Calculated properties

compound & system & method & remark & ΔE_B(In 1s, initial state) with respect to the pristine-film In average [eV] & change in the atom's initial-state In 1s binding energy on introducing the defect [eV] \\
\hline
a-In-Ga-O (cation ratio In:Ga = 3:1) & In atom (bonded to 6 O; 2.93 Å from the defect) at interstitial H (charge +1; as a hydroxyl; nearest metals In at 2.4 Å, In at 2.4 Å, In at 2.8 Å, In at 2.9 Å and In at 2.9 Å) & r2SCAN & not checked against measurements; a learned potential made the glass; without the cell's charged background, about 0.2 eV higher per unit of positive charge; with the core hole its sign may differ & -0.01 & 0.20 \\
a-In-Ga-O (cation ratio In:Ga = 2:1) & In atom (bonded to 6 O; 3.07 Å from the defect) at interstitial H (charge +1; as a hydroxyl; nearest metals In at 2.5 Å, In at 2.5 Å, In at 2.6 Å, In at 2.9 Å and Ga at 3.0 Å) & r2SCAN & not checked against measurements; a learned potential made the glass; without the cell's charged background, about 0.2 eV higher per unit of positive charge; with the core hole its sign may differ & 0.37 & 0.11 \\
amorphous In-Zn oxide (In:Zn = 2:1) & In atom (bonded to 6 O; 3.00 Å from the defect) at an O vacancy holding two H (charge +2; as one H on metal and a hydroxyl; the missing O was bonded to 4 In; nearest metals In at 1.9 Å, In at 2.0 Å, In at 2.4 Å, In at 2.6 Å and In at 3.3 Å) & r2SCAN & not checked against measurements; a learned potential made the glass; includes a lasting rearrangement of the glass; without the cell's charged background, about 0.2 eV higher per unit of positive charge; with the core hole its sign may differ & 0.25 & 0.03 \\
non-crystalline In–Ga–Zn oxide with [In]:[Ga]:[Zn] = 2:3:1 & In atom (bonded to 5 O; 2.76 Å from the defect) at an O vacancy with one H 2.5 Å away (charge -1; as H on metal; the missing O was bonded to 2 In, 1 Ga and 1 Zn; the metals nearest to the vacant site are In at 1.6 Å, Ga at 1.7 Å, Zn at 2.3 Å, In at 2.6 Å and In at 3.5 Å) & r2SCAN & not checked against measurements; a learned potential made the glass; metals trap two of the electrons, and in HSE06 such forms are almost never as stable as charge +1; without the cell's charged background, about 0.2 eV higher per unit of positive charge; with the core hole its sign may differ & 0.33 & 0.36 \\
non-crystalline In–Ga–Zn oxide with [In]:[Ga]:[Zn] = 10:1:1 & In atom (bonded to 6 O; to 5 O without the defect; 2.54 Å from the defect) at interstitial H (charge +1; as a hydroxyl; nearest metals In at 2.5 Å, In at 2.6 Å, In at 2.6 Å, In at 2.8 Å and In at 3.1 Å) & r2SCAN & not checked against measurements; a learned potential made the glass; includes a lasting rearrangement of the glass; without the cell's charged background, about 0.2 eV higher per unit of positive charge; with the core hole its sign may differ & -0.06 & -0.02 \\